Computed values

hexagonal Ge1 Ir1 Ti1 [P-6m2]
functional: TPSS
cell volume per atom: 15.0 A^3/atom

tetragonal rubidium tetrachlorozincate [I4/mmm]
functional: AM05
m<sub>e</sub>*: 0.52 m_0

Mg2CdZnO4 [P4mm], -4.5% biaxial strain in the (001) plane, other dimensions held
functional: B3LYP
theoretical E<sub>g</sub>: 2.39 eV

monoclinic Ga1 In2 N4 Y1 [Pm]
functional: HSE06
theoretical E<sub>g</sub>: 1.76 eV